First-principles data

compound	system	functional	remark	result
polar orthorhombic (Pca21) ZrO2 with Nd on 6.25% of the cation sites and compensating vacancies on 1.56% of the O sites	(111)-oriented film, ε = +2% (biaxial), one Zr30Nd2O63 special quasirandom structure, monodomain, x1 along the long cell axis, x3 along P referenced to fluorite	DFT-PBEsol	not checked against measurements	piezoelectric coefficient e33 -1.71 C/m²; piezoelectric coefficient e31 -2.43 C/m²; piezoelectric coefficient e32 -2.28 C/m²; piezoelectric coefficient e15 -0.39 C/m²; piezoelectric coefficient e24 0.79 C/m²
wurtzite ZnS with Ca on 25% of the cation sites	stress-free, one quasi-random Zn36Ca12S48 cell, single domain	DFT-r2SCAN	not checked against measurements	piezoelectric coefficient e33 0.84 C/m²; piezoelectric coefficient e31 -0.33 C/m²; piezoelectric coefficient e15 -0.22 C/m²; substrate-clamped piezoelectric coefficient (e31,f) -0.74 C/m²
polar orthorhombic (Pca21) ZrO2 with Zn on 6.25% of the cation sites and Mo on 6.25% of the cation sites	stress-free, one quasi-random Zr28Zn2Mo2O64 cell, single domain, axis 1 the long one and 3 along the polarization as counted from fluorite	r2SCAN+rVV10	not checked against measurements	piezoelectric coefficient e33 -1.95 C/m²; piezoelectric coefficient e31 -2.77 C/m²; piezoelectric coefficient e32 -2.34 C/m²; piezoelectric coefficient e15 -0.34 C/m²; piezoelectric coefficient e24 0.81 C/m²
polar orthorhombic (Pca21) Hf0.5Zr0.5O2 with Tb on 6.25% of the cation sites and compensating vacancies on 1.56% of the O sites	cell and ions relaxed to zero stress, single Hf15Zr15Tb2O63 SQS cell, single-domain state, 1 along the long axis, 3 along P measured from the fluorite phase	DFT-r2SCAN	not checked against measurements	piezoelectric coefficient e33 -1.31 C/m²; piezoelectric coefficient e31 -1.59 C/m²; piezoelectric coefficient e32 -1.60 C/m²; piezoelectric coefficient e15 -0.25 C/m²; piezoelectric coefficient e24 0.64 C/m²